{"formula": "H solute at the (10-13)[1-210] symmetrical tilt grain boundary in hcp Ru", "case": "1 solute atom per 0.67 nm²", "xc": "DFT-r2SCAN", "remark": "not checked against measurements; the host has moments that may be an artifact", "surface segregation energy from an interstitial site in bulk Ru, solute at its most stable site on either fracture surface (negative if bound) [eV]": -0.94}